First-principles data

| crystal | system | functional | remark | calculated E<sub>gap</sub> (HOMO-LUMO) [eV] | M<sub>tot</sub> per cell [Bohr magnetons] | largest on-site spin moment [Bohr magnetons] |
|---|---|---|---|---|---|---|
| epsilon-InSe | point defect Cr<sub>In</sub> (site 1 of 2), doped with 25% chromium | HSEsol | doubtful: the moment doesn't fit the electron count, so bands are partly filled on this k-mesh | 0.000 | 3.869 | 3.640 |